With HSE06, we obtain for AlMo2WN4 (11-20) in No. 156 (4.4 Å thick film) a workfunction of 3.8 eV.
With r2SCAN, we obtain for the (11-20) surface of Pt3Cu in R-3m (8.2 Å film) a workfunction of 5.2 eV.
With HSE06, we obtain for Zn8Ta (100) in No. 139 (12.3 Å thick film) a workfunction of 4.1 eV.
Calculations on CuNi3 (100) in No. 44 (6.1 Å thick film) with HSE06 (remark: doubtful) yield a workfunction of 4.2 eV.
With HISS, we obtain for a (100) film of Pt4La4Sr (~10 Å thick, indexed on the ordered crystal's axes, outermost La replaced by Y) a workfunction of 3.1 eV.
Calculations on Ti3Se4 (010) in No. 12 (6.9 Å thick film) with HSE06 yield a workfunction of 4.9 eV.
With HSE06, we obtain for Ni2TaP2 (11-20) in No. 164 (14.6 Å thick film) a workfunction of 4.8 eV.
With HSE06, we obtain for the (10-10) surface of Y2Fe3Si in P63/mmc (13.2 Å film) (remark: doubtful) a workfunction of 2.8 eV.
Calculations on TaHf2Si2 (100) in No. 127 (13.6 Å thick film) with HSE06 yield a workfunction of 4.0 eV.
Calculations on Pd8As2P (100) in No. 12 (6.7 Å thick film) with HSE06 yield a workfunction of 4.8 eV.
Calculations on the (100) surface of LaAg2Si2 in I4/mmm (4.3 Å film) with LDA yield a workfunction of 4.0 eV.
Calculations on the (110) surface of NbIr8 in I4/mmm (17.4 Å film) with r2SCAN+SOC yield a workfunction of 5.3 eV.
Calculations on YMg5 (10-10) in No. 155 (4.8 Å thick film) with HSE06 yield a workfunction of 3.6 eV.
Calculations on YB2C (100) in No. 55 (6.7 Å thick film) with PBEsol yield a workfunction of 3.2 eV.
Calculations on the (001) surface of Au2Cu13 in P-1 (11.0 Å film) with HSE06 yield a workfunction of 4.4 eV.
With HSE06, we obtain for Ir8Fe (110) in No. 139 (11.4 Å thick film) (remark: doubtful) a workfunction of 5.3 eV.
With r2SCAN, we obtain for a (101) film of Ti2Pd (about 12 Å thick, with Mg for the outermost Ti) a workfunction of 3.3 eV.
Calculations on Nb5Te4 (101) in No. 87 (3.4 Å thick film) with r2SCAN yield a workfunction of 4.4 eV.
Calculations on Mo2TaN3 (10-10) in No. 162 (4.3 Å thick film) with HSEsol yield a workfunction of 4.0 eV.
Calculations on AuAsTe (001) in No. 14 (12.9 Å thick film) with LDA yield a workfunction of 5.0 eV.
Calculations on RhIr (100) in No. 59 (12.1 Å thick film) with PBEsol yield a workfunction of 4.9 eV.
With r2SCAN, we obtain for a (110) film of Sn2In3Au3 (~10 Å thick ({110} of the parent tetragonal lattice), outermost In replaced by Ag) a workfunction of 4.3 eV.
Calculations on Se_P (site 2 of 4) in a sheet of SiP2 (1 of 32 replaced) with N12 (remark: doubtful) yield a workfunction of 4.0 eV.
Calculations on BiCuYb (10-10) in No. 186 (4.0 Å thick film) with PBEsol yield a workfunction of 3.7 eV.
Calculations on RuTi3 (110) in No. 225 (6.6 Å thick film) with r2SCAN yield a workfunction of 4.2 eV.
Calculations on InCuY (10-10) in No. 189 (19.3 Å thick film) with SG4 yield a workfunction of 3.2 eV.
Calculations on a (001) film of SnGaMn (roughly 12 angstroms thick) with HSE06 (remark: doubtful) yield a workfunction of 4.7 eV.
Calculations on the (010) surface of SrMgSn in Pnma (4.9 Å film) with PBEsol yield a workfunction of 3.0 eV.
With r2SCAN+SOC, we obtain for Rh5RuY6 (010) in No. 65 (14.3 Å thick film) a workfunction of 3.6 eV.
Calculations on a (100) film of Cu2CeSi2 (roughly 8 angstroms thick) with r2SCAN yield a workfunction of 3.9 eV.
Calculations on Cu_Pd in a sheet of SnPdSe4 (1 of 6 replaced) with PBEsol yield a workfunction of 5.6 eV.
With SCAN+rVV10, we obtain for the (11-20) surface of Ti2NAs in R3m (9.4 Å film) a workfunction of 4.3 eV.